Simulation summary

silicon–silicon bond cleavage of SiH3–SiH3 by F⁻ in water, modelling silicon, 4 further explicit waters, etchant at 1 mol/L, associative path
functional: ωB97M-V/C-PCM//B3LYP-D4
remark: this method missed its lab check; rough, as its top isn't a saddle
activation free energy at 25 °C (largest rise from the reactants or any earlier minimum): 81.4 kJ mol⁻¹
per-bond log10 TST rate (rate in s⁻¹) for 1 M etchant at T = 25 °C: -1.5